First-principles data

AsGaInP (space group Cm, #8), Zn dopant on an In site (next to 1 As and 3 P), 1-in-9 replacement | GGA-PBE | theoretical ε(lowest unoccupied) − ε(highest occupied): 0.000 eV
Sc2O3 (space group P-3m1), N substituting for O (6-fold site), 11.1% N | r²SCAN | total spin magnetic moment of the cell: 1 μB | largest atomic spin magnetic moment: 0.530 μB